First-principles data

* hexagonal CdSe: evGW0 from r2SCAN smallest direct gap from eigenvalue self-consistent GW0 1.93 eV [measured: band gap = 1.75 eV (wurtzite, 298 K)]
* Ba2Cr2V3O9 (P4/mmm): GGA-PBE largest local moment 1.31 μB, magnetic polarization J 0.01 T, abs(P(EF)) 7 %
* CoNiSiP (P4/nmm): r²SCAN cell volume per atom 11.2 Å3/atom
* Mn-Rh-Pd compound Mn2RhPd (No. 225): r²SCAN density 9.14 g/cm3, signed distance to the hull of all other phases (positive above) 20 meV per atom, crystal binding energy relative to isolated atoms 4.46 eV per atom, DOS at EF 0.31 per eV per atom
* NiAs-type MnSe (No. 194), transition: Néel: r2SCAN linear response, mean field mean-field T_N from linear-response exchange constants 631 K
* Ni-In compound Ni2In3 (No. 164): derived from the RPA on formation and cohesion (on PBEsol's orbitals) compound formation energy per indium atom in the random phase approximation -0.37 eV
* cubic Laves phase Ir2Pu: r²SCAN formation enthalpy -0.70 eV per atom [measured: formation enthalpy = -195 kJ/mol (298 K, Knudsen effusion mass spectrometry)]
* Hf2AsTe (No. 160): r²SCAN formation enthalpy -0.78 eV per atom
* CuCrF6 (P21/c): r2SCAN+U cell volume per atom 11.2 Å3/atom
* VOF (No. 31): r²SCAN density 4.38 g/cm3, crystal binding energy relative to isolated atoms 5.77 eV per atom, DOS at EF 0.087 per eV per atom [measured: VOF (rutile, P42/mnm): density = 4.46 g/cm³ (directly observed density)]
* Re-Ir-Ga compound ReIrGa6 (No. 31): r²SCAN cell volume per atom 18.1 Å3/atom
* SrIBr (No. 189): r2SCAN+rVV10 magnetic moment 0.00 μB/atom
* Ba3Ge7S17 (No. 1): HSEsol formation enthalpy -0.85 eV per atom
* RuNaBrF5 (No. 2): r2SCAN+rVV10 magnetic moment 0.00 μB/atom
* ErIr2In (Fm-3m): r²SCAN (remark: 4f moments left out) magnetic moment 0.00 μB/atom
* Pt2GeSi (No. 31): r²SCAN cell volume per atom 15.7 Å3/atom
* Eu3NbO6 (P21/c): r²SCAN cell volume per atom 14.3 Å3/atom
* Co4H (cobalt hydride) (No. 164): r²SCAN formation enthalpy 0.05 eV per atom
* Cu2NaGeTe4 (No. 121): r²SCAN formation enthalpy -0.25 eV per atom
* Li2UMo2O10 (P-1): HSE06 theoretical Eg 4.62 eV
* NbP2O7 (P-1): r²SCAN density 2.98 g/cm3, signed distance to the hull of all other phases (positive above) 27 meV per atom, crystal binding energy relative to isolated atoms 5.78 eV per atom
* ThNTe (No. 139): r2SCAN+rVV10 theoretical Eg 0.10 eV
* rhombohedral FeF3 (No. 167): r2SCANh largest local moment 4.08 μB, magnetic polarization J 0.00 T, ferromagnetic stabilization energy relative to the lowest competing magnetic order -147 meV per magnetic atom [measured: ordered moment = 4.45 μB (rhombohedral, for Fe, neutron diffraction), saturation magnetisation = 0.004 T (300 K, weak ferromagnetic moment)]
* Be2B2O5 (No. 15): GGA-PBE magnetic moment 0.00 μB/atom